When the etch step (*Si)SiCl3 → *SiCl + SiCl2(g) (SiCl2 leaving; once the site has reacted with 2 HCl) on H-covered Si(110) with one adatom bound to each topmost Si (simulation cell of 1.25 nm²) is calculated with r2SCAN+rVV10 (remark: its k-points omit Γ, so the gap may be too wide), the highest occupied level of the slab (before the step, relative to vacuum) is -5.80 eV and the lowest unoccupied level of the slab (before the step, relative to vacuum) is -4.13 eV.